First-principles data

N₂H₄* → 2 NH₂* on CH₂CHCH₂-precovered Ir(111) (2.9 CH₂CHCH₂/nm²) (1.03 nm² surface supercell) was studied in optB88-vdW//rev-vdW-DF2 (remark: the same calculation in rev-vdW-DF2 missed its lab check on clean surfaces' barriers; the layer rearranges into a higher form than its reference, and a lower one may exist), where its transition-state energy relative to the adsorbed reactant equals 0.24 eV, its reverse barrier height, E_b,rev, from products at infinite separation on the surface equals 1.49 eV and its ΔΔE_TS (covered − clean, each vs. gas phase) equals 0.63 eV.